Computed values

We ran r²SCAN+rVV10 on GaGeSb (P-3m1, #164) and found that its volume is 26.6 Å3/atom.